r2SCAN+rVV10 run on Hf3TeSe5 (space group P31m, No. 157) finished: electron mass in the lightest direction = 0.37 mₑ, electron mass in the heaviest direction = 1.66 mₑ, electrons' distance to the next band at their edge = 1.29 eV, electrons' least distance to the next band, among the states near their edge = 0.37 eV, distance from the electrons' edge to the other spin's = 0.00 eV, hole mass in the lightest direction = 0.25 mₑ
r2SCAN run on Sn2Ac2O7 (space group Fd-3m, No. 227) finished: electron mass in the lightest direction = 0.31 mₑ, electron mass in the heaviest direction = 0.31 mₑ, electrons' distance to the next band at their edge = 2.69 eV, electrons' least distance to the next band, among the states near their edge = 2.55 eV, distance from the electrons' edge to the other spin's = 0.00 eV, hole mass in the lightest direction = 2.18 mₑ
r2SCAN+rVV10 run on Pb12Bi2Se15 (space group I4/m) finished: electron mass in the lightest direction = 0.21 mₑ, electron mass in the heaviest direction = 0.53 mₑ, electrons' distance to the next band at their edge = 0.58 eV, electrons' least distance to the next band, among the states near their edge = 0.39 eV, distance from the electrons' edge to the other spin's = 0.00 eV, hole mass in the lightest direction = 0.29 mₑ
r2SCAN+rVV10 run on SnRu6Ti4LiSb3 (space group R3m, No. 160) finished: electron mass in the lightest direction = 0.84 mₑ, electron mass in the heaviest direction = 1.05 mₑ, electrons' distance to the next band at their edge = 0.21 eV, electrons' least distance to the next band, among the states near their edge = 0.10 eV, distance from the electrons' edge to the other spin's = 0.00 eV, hole mass in the lightest direction = 0.47 mₑ